First-principles data

According to DFT (r2SCAN), IrNi6V2 [C2/m, no. 12] has a magnetic moment of 0.00 Bohr magnetons per atom.
According to r2SCAN+U, Mg2MnMoO6 [P1] has an effective density of states for holes at T = 300 K of 5.3e+19 cm^-3, an energy offset ΔE to the next same-spin valence band of 0.81 eV and an absolute energy difference between the majority- and minority-spin VBMs of 2.00 eV.
At the DFT (r2SCAN) level, Mg8Sb [I4/mmm, no. 139] shows a CIELAB lightness L* of 92, a colour parameter a* of 1, a b* coordinate in CIELAB colour space of 2 and a CIELAB chroma C* of 2.
At the r2SCAN+rVV10 level, Y5Sb2 [C2/c, no. 15] shows an Y–Sb nearest-neighbor distance of 3.02 Å.
According to DFT (r2SCAN), Mg14YCa [P4/mmm, no. 123] has a bandwidth of hyperbolic dispersion of 0.00 eV and a mean ε2 over 800–2500 nm (interband only, no Drude term) of 70.
At the DFT (r2SCAN) level, MnPtPaO6 [C2/c] shows an average spin moment ms per Mn site including the moments it induces of 4 μ_B.
At the DFT (r2SCAN) level, In5Hf4Sc [P4/mmm, no. 123] shows a mean Bader charge on scandium atoms of 1.20 e, a mean Bader charge on hafnium atoms of 0.79 e and a mean Bader charge on indium atoms of -0.87 e.
According to DFT (r2SCAN), BaAuSi [P-6m2] has a mean Bader charge on barium atoms of 1.31 e, a mean Bader charge on gold atoms of -1.18 e and a mean Bader charge on silicon atoms of -0.12 e.
At the DFT (r2SCAN) level, Cd2HgTl3F9 [P-3m1, no. 164] shows a ΔHf of -2.07 eV/atom.
According to hybrid DFT (HSE06), VMgO3 [Pnma, no. 62] has a calculated minimum direct energy gap of 2.04 eV.
According to r2SCAN+U, Mn2PaO6 [I4/mmm] has a reflectivity at 450 nm of 21 %, a reflectivity at 550 nm of 23 %, a reflectivity at 633 nm of 22 % and a reflectivity at 650 nm of 24 %.
At the DFT (r2SCAN) level, GaAgMg4 [C2/m, no. 12] shows a 44 component of the elastic stiffness tensor in Voigt notation of 40.1 GPa, a 55 component of the elastic stiffness tensor in Voigt notation of 27.5 GPa, a 66 component of the elastic stiffness tensor in Voigt notation of 36.6 GPa, a 15 component of the elastic stiffness tensor in Voigt notation of -15.4 GPa, a 25 component of the elastic stiffness tensor in Voigt notation of 2.3 GPa and a 35 component of the elastic stiffness tensor in Voigt notation of 12.4 GPa.